## aqueous [CaF(H₂O)₇]⁺ ion, CN 8 dodecahedron, mult. = 1
ωB97M-V/SMD//B3LYP-D4 with no outer waters results
intrinsic atomic orbital charge on Ca: 1.77 e
intrinsic atomic orbital charge on the F ligand: -0.80 e
mean intrinsic atomic orbital charge per water ligand: 0.00 e
intrinsic atomic orbital charge on the most positive H: 0.429 e